compound, method, shortest interfacial contact distance [Å], interface dipole Δ [eV]
Pmmm potassium aurate (010)/Fd-3m zinc gallate (100) junction, r2SCAN+rVV10, 2.00, -3.42